First-principles data

K<sub>2</sub>NaGaP<sub>2</sub> [Ibam, no. 72], [010] axis strained uniaxially by -1.5% | DFT-PBE (remark: doubtful) | hole effective mass (harmonic mean over directions) 0.522 m0
WO<sub>3</sub> [Cmcm, no. 63], [100] axis strained uniaxially by -3% | DFT-r2SCAN (remark: doubtful) | hole effective mass (harmonic mean over directions) 1.575 m0
Sr2InTaO6 [P4/mmm] | DFT-PBEsol (remark: doubtful) | hole effective mass (harmonic mean over directions) 0.616 m0
MgBiSbSe<sub>4</sub> [C2/m, no. 12], [100] axis strained uniaxially by -1% | DFT-PBE (remark: doubtful: the differences between the cells may be largely numerical noise or rounding) | hole effective mass (harmonic mean over directions) 1.049 m0
rutile (TiO<sub>2</sub>) | PW91 | hole effective mass (harmonic mean over directions) 3.393 m0; vs measured: TiO2 (anatase, I41/amd): hole mass 0.8 m_e
CaCdMo<sub>2</sub>O<sub>8</sub> [I-4, no. 82] | DFT-PBEsol (remark: doubtful) | hole effective mass (harmonic mean over directions) 2.164 m0
ordered Ge<sub>0.25</sub>Sn<sub>0.75</sub>S<sub>1.25</sub>Se<sub>0.75</sub> [Pm, no. 6] | optB88-vdW | hole effective mass (harmonic mean over directions) 0.667 m0
TaIrO<sub>4</sub> [P2<sub>1</sub>/c, no. 14] | r2SCAN+D3(BJ)-ATM (remark: doubtful) | hole effective mass (harmonic mean over directions) 1.180 m0
monoclinic K<sub>2</sub>SnBr<sub>6</sub>, ε<sub>biax</sub> = -1% in the (001) plane | vdW-DF-C09 (remark: doubtful) | hole effective mass (harmonic mean over directions) 3.613 m0
ordered Mg<sub>0.5</sub>Cd<sub>0.5</sub>GeO<sub>2</sub> [P4mm, no. 99] | DFT (LDA) | hole effective mass (harmonic mean over directions) 1.305 m0
wurtzite MgTe, ε<sub>biax</sub> = +1% in the (0001) plane | DFT-PBE | hole effective mass (harmonic mean over directions) 0.406 m0 | ΔE vs. the undeformed cell 1.239 meV per atom | average in-plane stress (σ<sub>xx</sub> + σ<sub>yy</sub>)/2 (tensile > 0) 0.584 GPa
CdSc<sub>2</sub>S<sub>4</sub> [Aem2, no. 39] | DFT-PBE (remark: doubtful) | hole effective mass (harmonic mean over directions) 3.455 m0
Hf5SiN8 [R-3m], at 15 GPa | DFT-PBEsol (remark: doubtful) | hole effective mass (harmonic mean over directions) 0.582 m0
CsKAgLaCl<sub>6</sub> [F-43m, no. 216] | DFT-r2SCAN | hole effective mass (harmonic mean over directions) 0.936 m0
Sc3Ga2AlN6 [Cm], at 16 GPa | DFT-PBE | hole effective mass (harmonic mean over directions) 0.567 m0
GeHf<sub>2</sub>O<sub>6</sub> [C222, no. 21] | PW91 (remark: doubtful) | hole effective mass (harmonic mean over directions) 2.829 m0